amorphous form of InGaZnO$_4$, H atom (neighbours Zn at 1.68 Å (which has 4 O), Zn at 1.79 Å (4 O), In at 2.16 Å (5 O); nearest O at 2.40 and 2.45 Å) at interstitial H (charge -1; as H on metal; nearest metals Zn at 1.7 Å, Zn at 1.8 Å, In at 2.2 Å, Zn at 2.5 Å and In at 3.2 Å) by r2SCAN (remark: such values missed their lab check, which had only other elements; a learned potential made the glass; usually not the lowest form at this charge) => ²H QCC (C_Q) 0.029 MHz, EFG asymmetry parameter η 0.89
gas-phase dissociative electron attachment e⁻ + ZrF2(NMe2) → ZrF2 + NMe2⁻ by r2SCAN-D4//ωB97X-D3(BJ) (remark: not checked against measurements; a ground state's spin is unsure) => E$_{th}$ (thermochemical, 0 K) 3.58 eV
3-atom W cluster on bare WC(0001), ending in W, adsorption only, no surface reaction by RPBE (remark: the same calculation in r2SCAN+rVV10 missed its lab check) => energy of the heaped or upright form less the flat-lying form 2.94 eV
an extra Ga atom in amorphous Ta2N, relaxed from the largest voids, mean over sites by r2SCAN (remark: not checked against measurements; a learned potential made the glass) => formation energy with μ_Ga = E(bulk Ga) -0.23 eV
vapor-phase conversion of TiF$_4$ and AlI$_3$ into TiF$_3$I and AlFI$_2$ by exchange of ligands by collision-limit rate theory on ωB97M-V//ωB97X-D3(BJ) (remark: not checked against measurements; no saddle was found, and the real rate may be far lower) => log₁₀ of an upper limit to the reaction efficiency per collision at 100 °C in the high-pressure limit -0.5, log₁₀ of an upper limit to the reaction efficiency per collision at 200 °C in the high-pressure limit -0.3, log₁₀ of an upper limit to the reaction efficiency per collision at 300 °C in the high-pressure limit -0.2, log₁₀ of an upper limit to the reaction efficiency per collision at 400 °C in the high-pressure limit -0.1
surface reaction Al(C$_2$H$_5$)$_3$_ads → Al(C$_2$H$_5$)$_2$_ads + C$_2$H$_5$_ads at the Al/Rh-terminated (110) surface of RhAl by r2SCAN+rVV10//rev-vdW-DF2 (remark: the same calculation in rev-vdW-DF2 missed its lab check) => activation barrier relative to the adsorbed reactant 0.14 eV, saddle-point energy with respect to the gaseous reactant -1.84 eV
initially bare MgO(100), after adsorbing 0.7 HF per nm², 1.41 nm² cell by HSE06//r2SCAN+rVV10 => shift of the vacuum level from the unmodified surface, relative to the potential deep in the slab 0.55 eV
pseudomorphic Ti on Pd(100) by r2SCAN+rVV10 => epitaxial strain relative to fcc (100) at the same volume per atom (positive = tensile) -5.0 %
skutterudite Pt$_4$LaGe$_{12}$, r2SCAN-optimized geometry by LAK => Sharvin conductance per unit area through the (001) plane 0.420 ×10¹⁵ S/m², Sharvin conductance per unit area through the (110) plane 0.439 ×10¹⁵ S/m², Sharvin conductance per unit area through the (111) plane 0.441 ×10¹⁵ S/m²
silicon (001) (clean, 2x1 reconstruction), band of the Si-N stretch of NH2 bonded to Si (mixed with the motion of the slab's own bonds; one mode per cell) at the reacting site after the step NH3(g) → NH2* + H* (at the two atoms of one dimer (bare Si and bare Si)), 2.4 nm² per periodic cell by r2SCAN+rVV10 (remark: the product may have lower forms) => harm. freq. 842 1/cm, ω$_{harm}$ (D in place of H) 796 1/cm
amorphous Al2O3 with 7.2 OH per nm², MoCl5 adsorbed on a full inhibitor layer of ethanol (bound by EtOH + OH* → C2H5O* + H2O; 5.4 per nm²), less one molecule per cell,, 1.11 nm² cell by rev-vdW-DF2//r2SCAN+rVV10 (remark: not checked against measurements; one patch of a glass that a learned potential made; the slab has a lower form) => molecular E$_{ads}$, negative for exothermic adsorption -0.80 eV
bare Mo(110), reaction HfCl4 → HfCl3* + Cl* at a full inhibitor layer of aniline (bound by aniline → C6H6N* + ½ H2; 2.6 per nm²), less one molecule per cell,, 1.54 nm² cell, gas at 10 Pa by transition-state theory on r2SCAN+rVV10 (remark: not checked against measurements; with estimated vibrations) => k$_B$ T² d ln k/dT for the reaction from the adsorbed state at 250 °C 0.29 eV, log10 of the frequency factor for reaction of the adsorbed molecule in s⁻¹ at 250 °C 13.1, lg(k/s⁻¹) for the reaction starting from the adsorbed state, 250 °C 10.3, decadic logarithm of the reverse reaction rate constant, k in s⁻¹, at 250 °C 9.1, log10(forward TOF / s⁻¹) at 250 °C, without the back reaction 4.1
interstitial O in amorphous In-Ga-Zn-O with an In:Ga:Zn atomic ratio of 3:1:1, at a site where it rests at charge 0 as a peroxide ion, with O bonded to Zn at 1.96 Å, In at 2.22 Å, In at 2.26 Å, and O bonded to Ga at 2.03 Å, Zn at 2.05 Å, In at 2.59 Å by DD-PBE0 (remark: a learned potential made the glass; not checked against measurements, and a related check on crystals missed; a single hole may be bound too weakly; one site in one model; a lower form of another sort isn't counted) => trap depth E$_c$ − E$_t$ (0/-1) 0.89 eV, trap depth E$_c$ − E$_t$ (-1/-2) 1.51 eV, trap level E$_t$ − E$_v$ (0/-1) 2.11 eV, trap level E$_t$ − E$_v$ (-1/-2) 1.49 eV
gas-phase dissociative electron attachment e⁻ + Se(OH)(OMe) → Se(OH)⁻ + OCH3 by PBE0-D3(BJ)//ωB97X-D3(BJ) (remark: not checked against measurements) => E$_{th}$ (thermochemical, 0 K) 0.61 eV
HfSiO4 in I41/amd, F on O's site, charge 0, spin 1/2, about Cs symmetry, nucleus: O with 1 Si at 1.64 Å and 2 Hf at 2.10 to 2.29 Å, 2.85 Å from the atom with the most spin, mean of 2 alike by r2SCAN on HSE06 geometries (remark: this charge is never the stable one) => net unpaired spin inside the atomic Voronoi polyhedron 0.074 electrons
a-InGaZnO (In:Ga:Zn = 5:1:3), O atom (bonded to 3 In and 1 Zn; 2.56 Å from the defect) at an O vacancy holding one H (charge -1; as H on metal; the missing O was bonded to 2 In, 1 Ga and 1 Zn; nearest metals In at 1.8 Å, In at 1.9 Å, In at 2.7 Å, In at 3.3 Å and Ga at 3.6 Å) by HSE06 on r2SCAN geometries (remark: such values missed their lab check; a learned potential made the glass; it may ionize in a larger cell; metals trap two of the electrons, and in HSE06 such forms are almost never as stable as charge +1) => nuclear quadrupole coupling constant C_Q of ¹⁷O 1.55 MHz
Ge, substitutional titanium atom (Ti$_{Ge}$), charge state q = 0 by r2SCAN + T-matrix and Boltzmann transport (remark: this method missed its lab check) => lattice thermal conductivity at 300 K for a defect concentration of 1 × 10¹⁷ cm⁻³ 60.3 W/(m·K), κ$_L$ at 300 K with 1 × 10¹⁸ defects/cm³ 59.4 W/(m·K), lattice thermal conductivity at 300 K for a defect concentration of 1 × 10¹⁹ cm⁻³ 53.3 W/(m·K), lattice heat conductivity for 1 × 10²⁰ defects per cubic centimetre at 300 K 34.6 W/(m·K), lattice thermal conductivity κ$_L$ (300 K, 1e21 defects/cm³) 14.2 W/(m·K)
gaseous Se(iPr)2, name: diisopropylselenium by B2GP-PLYP-D3(BJ)//ωB97X-D3(BJ) (remark: not checked against measurements; the ion is at best metastable) => adiabatic electron affinity (anion is a weakly bound complex of fragments) -0.48 eV, vertical detachment energy (VDE) of the anion as a loosely bound fragment complex 1.99 eV
gaseous Mo(iPrCp)H, name: hydrido(isopropylcyclopentadienyl)molybdenum by ωB97M-V//ωB97X-D3(BJ) (remark: a ground state's spin is unsure) => cation energy change on optimisation from the neutral molecule's geometry -0.39 eV, anion relaxation energy (E$_{relaxed}$ − E$_{neutral}$ geometry) -0.25 eV
cubic ScAl$_3$ in Pm-3m, one H atom captured by the Sc monovacancy by r2SCAN+rVV10 on rescaled r2SCAN geometries (remark: not checked against measurements) => log₁₀ c$_v$ for 50% H trapping at 100 °C (c$_v$ in vacancies per host atom) -3.1, log₁₀ c$_v$ for 50% H trapping at 400 °C (c$_v$ in vacancies per host atom) -2.0, log₁₀ c$_v$ for 50% H trapping at 800 °C (c$_v$ in vacancies per host atom) -1.5
aqueous cleavage of the Si-O bond of Si(OH)-O at a bridgehead of the cage Si(OSiH2O)3SiH (a cluster model of SiO2) by acid hydrolysis with H3O⁺, associative alternative to the lowest reaction path identified, at 1 M etchant with 3 more explicit waters by ωB97M-V/C-PCM//B3LYP-D4 (remark: this method missed its lab check; probably too high, as the hydronium must stay beside the bond) => overall free-energy barrier ΔG‡ (25 °C, largest climb from the reactants or any earlier minimum) 98.2 kJ/mol
Ir substituting for Ru in amorphous Ru$_{37}$Ta$_{37}$N$_{26}$, sample mean, one value per site by r2SCAN (remark: not checked against measurements; a learned potential made the glass; only 2 sites gave a value) => energy of substitution with Ir and Ru chemical potentials taken from the bulk elements -0.42 eV
a 2-atom Sb cluster on monolayer WS2, lowest flat-lying form by r2SCAN+rVV10 => minimum Sb-Sb interatomic distance in the cluster 2.49 Å, min. distance to a surface sulfur atom 3.65 Å, cluster charge by Bader (QTAIM) partitioning 0.07 e, sum of the Hirshfeld spin moments of the cluster atoms 0.0 Bohr magnetons, adhesion energy relative to the free cluster frozen in its supported geometry (positive = bound) 0.33 eV
zinc-blende GeSi, carbon atom occupying a germanium lattice site (C$_{Ge}$), ordered host, 1×10²⁰ defects per cm³ in charge state 0 by r2SCAN + T-matrix and Boltzmann transport (remark: this method missed its lab check; the real, disordered material conducts heat much less well) => κ$_L$ (300 K, defect mass perturbation only) 84.3 W/(m·K), lattice thermal conductivity at 300 K with defect scattering from force-constant changes only 90.2 W/(m·K)